Calculated properties

Q: What does HSE06 ΔSCF on r²SCAN geometries give for a Ga atom (with a share of the trapped electrons; neighbours O at 1.85, 1.90 and 1.92 Å; nearest metal Ga at 2.44 Å; 1.75 Å from the defect) at an O vacancy (charge 0; the missing O was bonded to 1 In and 2 Ga; nearest metals Ga at 1.6 Å, Ga at 1.8 Å, In at 2.5 Å, Ga at 3.0 Å and Zn at 3.2 Å) in amorphous oxide with a metal composition of In:Ga:Zn = 1:3:2 (remark: not checked against measurements; a learned potential made the glass)?
A: The core-level Ga 2p binding-energy shift (relative to its element's mean in the defect-free film) is -0.51 eV.

Task: estimate the HSE06 on r²SCAN geometries result for an O atom (bonded to 2 Ga and 1 Zn at 1.81 to 2.05 Å) in amorphous gallium zinc oxide with an atomic Ga:Zn ratio of 2:1 (defect-free, melt-quenched sample 6) (remark: such values missed their lab check; a learned potential made the glass).
Answer: quadrupole coupling C_Q of ¹⁷O 4.49 MHz

Task: estimate the LAK on r²SCAN geometries result for a Zn atom (bonded to 4 O; 3.13 Å from the defect) at an O vacancy (charge +2; the missing O was bonded to 3 In and 1 Zn; nearest metals Zn at 2.1 Å, In at 2.5 Å, In at 2.6 Å, In at 2.8 Å and Zn at 3.1 Å) in amorphous oxide with a metal composition of In:Ga:Zn = 5:1:3 (remark: such values missed their lab check; a learned potential made the glass; includes a lasting rearrangement of the glass).
Answer: quadrupole coupling C_Q of ⁶⁷Zn -5.8 MHz

Task: estimate the RPBE at r²SCAN's lattice result for C on Al's site next to Mg on Al's site in α-Al2O3 (space group R-3c) (charge -1, C1 symmetry, local vibrational mode: the 2nd highest of 2) (remark: its lab check passed, but had no case like this).
Answer: harmonic wavenumber 1022 cm-1

Task: estimate the HSE06-D3(BJ)//r²SCAN+rVV10 result for the reaction O-H* + InMe3 → O-InMe2* + CH4 (first ligand exchange) on AlN(10-10) with full OH coverage of the surface Al sites and full H coverage of the surface N sites (one per site) (0.93 nm² supercell) (remark: not checked against measurements).
Answer: adsorption energy before reaction (negative if bound) -1.04 eV, reaction energy (from the separated reactants to the separated products) -1.84 eV, reaction energy (from the separated reactants to the adsorbed products, before desorption) -1.98 eV and desorption energy of the gaseous product 0.14 eV

Q: What does HSE06 on r²SCAN geometries give for 4H-SiC (P63mc) doped with zinc to 1.3×10²¹ cm⁻³ (2.78% of the carbon sites) (charge-neutral periodic doping, hexagonal site bonded to 4 silicon atoms, cell fixed to the undoped r2SCAN lattice, dopant site symmetry 3m, no spin-orbit interaction) (remark: not checked against measurements; another form is close in energy, and other methods may prefer it)?
A: The shift of the valence band edge on doping (aligned at the host's cores) is -0.164 eV, the spectral weight kept by the valence band edge is 78 %, the share of the valence band edge on Zn is 0.6 %, the spin splitting of the valence band edge (minority minus majority) is 0.032 eV, the shift of the conduction band edge on doping (aligned at the host's cores) is 0.057 eV and the spectral weight kept by the conduction band edge is 92 %.

Task: estimate the GGA-PBEsol result for polar orthorhombic (Pca21) Hf0.5Zr0.5O2 with Tb on 6.25% of the cation sites and compensating vacancies on 1.56% of the O sites (stress-free, one quasi-random Hf15Zr15Tb2O63 cell).
Answer: mean static permittivity (at fixed strain) 24.3, static permittivity along the long axis a (at fixed strain) 21.1, static permittivity along b (at fixed strain) 26.1 and static permittivity along the polar axis c (at fixed strain) 25.7

Q: What does HSE06 on r²SCAN geometries give for an In atom (neighbours O at 2.04, 2.11, 2.15, 2.19 and 2.55 Å; nearest metal In at 3.21 Å; 2.26 Å from the defect) at an O vacancy with one H 2.6 Å away (charge 0; as H on metal; the missing O was bonded to 3 In; the metals nearest to the vacant site are In at 2.0 Å, In at 2.1 Å, In at 2.3 Å, Zn at 3.3 Å and Zn at 3.3 Å) in amorphous indium zinc oxide with an atomic In:Zn ratio of 5:1 (remark: not checked against measurements; a learned potential made the glass; it may ionize in a larger cell; this method's Ga and In couplings were 30 to 70% too small in two measured radicals; the isotropic part lacks core polarization; this form is never the stable one in HSE06)?
A: The isotropic ¹¹⁵In hyperfine coupling is 419 MHz, the principal ¹¹⁵In hyperfine value (smallest in size) is 407 MHz, the principal ¹¹⁵In hyperfine value (middle in size) is 409 MHz and the principal ¹¹⁵In hyperfine value (largest in size) is 441 MHz.

Q: What does LDA give for a bilayer of PtSSe (Se-Pt-S from the bottom) on H-MoTe2 in AbA BaC stacking (site letters run upward, cations lowercase and anions uppercase, layers constrained to equal in-plane lattice constants) (remark: not checked against measurements)?
A: The valence band maximum relative to the vacuum above is -5.984 eV and the conduction band minimum relative to the vacuum above is -5.120 eV.

Q: What does r²SCAN-D4//ωB97X-D3(BJ) give for the gas-phase dissociative ionization e⁻ + Mo(acac)3 → Mo(acac)2⁺ + acac + 2 e⁻ (acac: acetylacetonato) (remark: not checked against measurements)?
A: The thermochemical threshold energy at 0 K is 9.91 eV.

Q: What does optB86b-vdW on r²SCAN geometries give for vacancy-mediated Co diffusion in orthorhombic IrSi (space group Pnma) (Ir-site species + V_Ir pair, cell setting with b < a < c) (remark: the same calculation in r2SCAN missed its lab check)?
A: The activation energy of diffusion at a fixed vacancy concentration is 2.54 eV.

Q: What does PBEsol on HSE06 geometries give for an O vacancy (charge 0; 0.7 Å into the amorphous SiO2 from the interface at the C face (000-1) of 4H-SiC; nearest its centre are Si at 1.2 Å, C at 1.2 Å and O at 2.1 Å) in a stack of SiO2 on the basal planes of 4H-SiC (remark: atoms' shifts narrowly missed their lab check; one small model of the interface)?
A: The initial-state Si 2p binding-energy shift caused by the defect (one atom 1.2 Å from the defect's centre) is 0.09 eV, the initial-state C 1s binding-energy shift caused by the defect (one atom 1.2 Å from the defect's centre) is -0.80 eV, the initial-state O 1s binding-energy shift caused by the defect (one atom 2.1 Å from the defect's centre) is -0.03 eV, the initial-state O 1s binding-energy shift caused by the defect (one atom 2.3 Å from the defect's centre) is -0.19 eV, the initial-state Si 2p binding-energy shift caused by the defect (one atom 2.5 Å from the defect's centre) is 0.14 eV and the initial-state O 1s binding-energy shift caused by the defect (one atom 2.6 Å from the defect's centre) is -0.10 eV.

Q: What does r²SCAN+rVV10 give for an isolated slab with 8 metal-atom layers built from bulk ferroelectric Pca21 Hf0.5Zr0.5O2 in the (101) orientation (spontaneous polarization along c, Hf/Zr/Hf/Zr plane sequence, top and bottom surfaces each with 1 HCl added per 37 Å²) (remark: not checked against measurements)?
A: The energy of the crystal that it was cut from relative to the bulk monoclinic (P21/c) phase is 38.7 meV per cation.

Task: estimate the r²SCAN result for F at the coincidence interface of Cu(111) with Si-terminated 3C-SiC(111) (most stable interstitial site, one solute atom per 0.72 nm², matched at 13:9 surface cells, rotated by 13.9°, SiC strained by -1.4% and -1.4%) (remark: not checked against measurements; an idealized interface, with no sites tried inside the SiC).
Answer: segregation energy from a substitutional site in bulk Cu (negative if bound) -1.39 eV

Q: What does HSE06 ΔSCF on r²SCAN geometries give for Mo on In's site next to interstitial O in bixbyite In2O3 (space group Ia-3) (charge +1, on the In site with 6 O at 2.13 to 2.23 Å, atom: O with 1 Mo at 1.80 Å, 2 In at 2.22 to 2.35 Å and 1 O at 2.32 Å, part of the defect) (remark: such values missed their lab check)?
A: The core-level O 1s binding-energy shift (relative to the perfect crystal) is 0.61 eV.

Task: estimate the rev-vdW-DF2 result for an ordered monolayer of the amine C18H39N (R-NH2 → RNH2*, R = octadecyl) on bare (111)-oriented palladium surface (surface density 4.36 molecules per nm², 2 in each cell) (remark: this kind of calculation missed its lab check; r2SCAN+rVV10's magnetism here may be an artefact; such changes were mostly too negative).
Answer: change in work function on coating -2.98 eV

Task: estimate the PBEsol on rescaled r²SCAN geometries result for an additional N atom in a-TiN (one supercell, lowest-energy site, Ti at 1.97, 2.01, 2.06, 2.18 and 2.37 Å, without ZPE) (remark: not checked against measurements; a most stable site has a host atom moved to another place, and a lower one may have been missed; a learned potential made the glass).
Answer: solution energy at the most stable site (per atom, from N2 gas) -2.35 eV

Task: estimate the DD-r²SCAN result for Mo on Ti's site in rutile TiO2 (space group P42/mnm) (net spin 0 μB at charge +2 and 1 μB at charge +1) (remark: depends on the cell's size).
Answer: transition level above valence band (+2/+1) 2.24 eV and transition level below conduction band (+2/+1) 1.24 eV

Task: estimate the HSE06 on r²SCAN geometries result for a Zn atom (bonded to 4 O; to 5 O without the defect; 2.10 Å from the defect) at an O vacancy (charge 0; the missing O was bonded to 1 In and 3 Zn; nearest metals In at 1.7 Å, Zn at 1.8 Å, Zn at 2.1 Å, Zn at 2.5 Å and In at 3.3 Å) in amorphous In-Zn oxide (In:Zn = 1:3) (remark: such values missed their lab check; a learned potential made the glass; it may ionize in a larger cell).
Answer: quadrupole coupling C_Q of ⁶⁷Zn -20.7 MHz

Task: estimate the HSE06-D3(BJ)//r²SCAN+rVV10 with a CCSD(T) cluster correction result for the reaction O-SiH2(OH)* + H2O → O-SiH(OH)2* + H2 (co-reactant's ligand exchange; following O-H* + SiH2(NEt2)2 → O-SiH2(NEt2)* + HNEt2 and then O-SiH2(NEt2)* + H2O → O-SiH2(OH)* + HNEt2; the grafted Si is bonded to one O of the surface) on α-cristobalite SiO2(101) with 4.9 single silanols per nm² (1.63 nm² cell) (remark: r2SCAN+rVV10 missed its lab check on barriers; a higher saddle may lie on the way).
Answer: activation barrier (from the adsorbed state) 1.80 eV, transition-state energy (relative to the separated reactants) 1.05 eV and reverse barrier (from the adsorbed products) 2.34 eV

Q: What does r²SCAN give for a Ga atom (bonded to 4 O; 3.61 Å from the defect) at interstitial H (charge -1; as H on metal; nearest metals Ga at 1.8 Å, In at 1.9 Å, Ga at 2.6 Å, In at 2.8 Å and Zn at 3.5 Å) in melt-quenched amorphous InGaZnO4 (quench rate 3 K/ps) (remark: such values missed their lab check; a learned potential made the glass; usually not the lowest form at this charge; includes a lasting rearrangement of the glass)?
A: The quadrupole coupling C_Q of ⁷¹Ga is -19.5 MHz and the field-gradient asymmetry η is 0.79.

Q: What does HSE06 (partly with r²SCAN force constants) + T-matrix and Boltzmann transport give for interstitial As in MgO (space group Fm-3m) (charge -1, no free-carrier scattering, 1e20 defects/cm³) (remark: the same calculation in r2SCAN missed its lab check on dopants that give free carriers; the defect's scattering is probably a little low)?
A: The lattice thermal conductivity at 200 K is 36.9 W/(m K), the lattice thermal conductivity at 400 K is 23.7 W/(m K) and the lattice thermal conductivity at 600 K is 17.1 W/(m K).

Q: What does PBEsol ΔSCF on HSE06 geometries give for a Si atom (bonded to 4 O at 1.60 to 1.64 Å; 7.7 Å from the defect's centre; 4.8 Å into the amorphous SiO2 from the other interface) at interstitial H (charge +1; 1.3 Å into the amorphous SiO2 from the interface) in a stack of monoclinic HfO2(001) on amorphous SiO2 (remark: atoms' shifts narrowly missed their lab check; one small model of the interface; the frozen core made Si's shifts 12% too large in test molecules)?
A: The core-level Si 2p binding-energy shift (relative to the same atom without the defect) is 0.16 eV, the initial-state part of the Si 2p shift (relative to the same atom without the defect) is 0.16 eV and the final-state (screening) part of the Si 2p shift (relative to the same atom without the defect) is 0.00 eV.

Q: What does TASK give for the V_O + 2H defect close to the Al2O3/GaN(0001) interface (0.8 Å into amorphous Al2O3 from interface 1 (Ga face, (0001), of GaN)) (remark: one site in one model; a metastable level in HSE06; the passivant doesn't stay bonded at the defect; a nearby site is lower; a lower state of another sort isn't counted; the same calculation in HSE06 missed its lab check)?
A: The transition level above valence band of GaN (+4/+3) is 0.83 eV.

Q: What does GGA-PBEsol give for random substitution of aluminum by titanium in cubic AlNi (space group Pm-3m) (c = 6.1/100 per lattice site, or 12% relative to Al sites only)?
A: The typical distance from Ti to the nearest Ti is 3.67 Å, the typical distance from Ti to the nearest Al is 2.87 Å, the typical distance from Ti to the nearest Ni is 2.48 Å, the typical distance from Al to the nearest Al is 2.86 Å, the typical distance from Al to the nearest Ni is 2.48 Å and the typical distance from Ni to the nearest Ni is 2.85 Å.

Q: What does ωB97M-V//ωB97X-D3(BJ) give for the gas-phase dissociative electron attachment e⁻ + Ti(NMe2)3(SMe) → Ti(NMe2)2(SMe)⁻ + NMe2 (remark: not checked against measurements)?
A: The thermochemical threshold energy at 0 K is 2.69 eV.

Q: What does HISS give for a V_S–N pair near the amorphous Al2O3/1L MoS2 heterointerface (interface 1, 1.5 Å deep in the monolayer MoS2) (remark: one site in one model; not checked against measurements)?
A: The passivation reaction energy (negative if exothermic) exchanging atoms with N2 molecules (Fermi level at mid-gap of monolayer MoS2) is -0.97 eV and the passivation reaction energy (negative if exothermic) from NH3, releasing 3/2 H2 (Fermi level at mid-gap of monolayer MoS2) is 0.26 eV.

Q: What does r²SCAN + transition-state theory with r²SCAN vibrations give for a vacancy on the Pd sublattice at the Si-terminated (011) surface of MnP-type PdSi (bulk-truncated surface, most stable termination) (remark: this method missed its lab check on pure metals' adatoms; its lowest form is Si vacancy plus Si on Pd's site; a lower path may exist; this ideal face wouldn't be stable in equilibrium)?
A: The log10 of the defect's own diffusion coefficient in cm²/s at 300 °C (along [100]) is -11.1, the log10 of the surface mass-transport diffusivity δD in cm³/s at 100 °C (along [100], stoichiometric crystal) is -27.4, the log10 of the surface mass-transport diffusivity δD in cm³/s at 300 °C (along [100], stoichiometric crystal) is -20.8 and the log10 of the surface mass-transport diffusivity δD in cm³/s at 400 °C (along [100], stoichiometric crystal) is -19.0.

Q: What does harmonic transition-state theory on rev-vdW-DF2 give for the decomposition of adsorbed SiCl2OCH3 to adsorbed SiClOCH3 and adsorbed Cl on silicon-terminated HfSi(210) (indexed with b < c < a) (remark: this method missed its lab check on barriers)?
A: The log10 of the forward rate constant in s⁻¹ (200 °C) is 12.4, the log10 of the forward rate constant in s⁻¹ (300 °C) is 12.5, the log10 of the forward rate constant in s⁻¹ (400 °C) is 12.5 and the log10 of the backward rate constant in s⁻¹ (300 °C, per site at unit coverages) is 10.4.

Q: What does transition-state theory on r²SCAN+rVV10 give for a lone Ti ad-atom directly on ZrN(100), with no layer in between (remark: this method missed its lab check on barriers; the program warned about an electronic state)?
A: The rate per path of hopping in the easiest direction (25 °C) is 2.6e-07 s⁻¹, the rate per path of hopping in the easiest direction (100 °C) is 0.0018 s⁻¹, the rate per path of hopping in the easiest direction (250 °C) is 41 s⁻¹ and the rate per path of hopping in the easiest direction (400 °C) is 11000 s⁻¹.

Q: What does optB88-vdW//rev-vdW-DF2 give for NH2NH adsorbed on Rh(111) with a precoverage of 9.9 CO nm⁻² (supercell area of 1.01 nm²) (remark: the same calculation in rev-vdW-DF2 missed its lab check on clean surfaces)?
A: The formation energy (against NH3(g) and H2(g)) is 0.51 eV and the change in adsorption energy from the clean surface (positive if weaker) is 0.03 eV.

Q: What does r²SCAN give for a Ga atom (bonded to 4 O at 1.81 to 1.87 Å) in amorphous gallium zinc oxide with an atomic Ga:Zn ratio of 1:1 (defect-free, melt-quenched sample 6) (remark: such values missed their lab check; a learned potential made the glass)?
A: The quadrupole coupling C_Q of ⁷¹Ga is 13.5 MHz and the field-gradient asymmetry η is 0.34.